First-principles data

- an extra Nb atom in amorphous Ru46W28N26, relaxed from the largest voids, mean over sites: RPBE on r2SCAN geometries (remark: not checked against measurements; a learned potential made the glass; the glass settled further at some sites; an estimate, as the glass settled further at some sites) solution energy (against bulk Nb) -0.57 eV
- ordered Hf₀.₅Zr₀.₅O₂ (Pc), pair made of yttrium incorporated on the zirconium sublattice and yttrium incorporated on the hafnium sublattice, polar orthorhombic phase, Hf and Zr in alternate (001) planes, charge 0, atom: O with 1 Hf at 2.01 Å, 1 Zr at 2.19 Å and 2 Y at 2.19 to 2.29 Å, 2.2 Å from the defect: r2SCAN ΔSCF (remark: such values missed their lab check) core-level O 1s binding-energy shift (relative to the same site in the perfect crystal) -0.24 eV, core-level O 1s binding-energy shift (relative to the mean over O's sites in the perfect crystal) -0.01 eV, initial-state part of the O 1s shift (relative to the same site in the perfect crystal) -0.36 eV, final-state (screening) part of the O 1s shift (relative to the same site in the perfect crystal) 0.12 eV
- single Cl adatom on bare CoSi2(111), ending in a Si-Co-Si trilayer: rev-vdW-DF2 (remark: not checked against measurements) adsorption energy from the free atom (negative if bound) -3.235 eV
- a-InGaZnO (In:Ga:Zn = 10:1:1), In atom (bonded to 5 O at 2.03 to 2.30 Å), melt-quench model no. 7, without defects: r²SCAN (remark: such values missed their lab check, which had only other elements; a learned potential made the glass) quadrupole coupling C_Q of ¹¹⁵In 294 MHz, field-gradient asymmetry η 0.28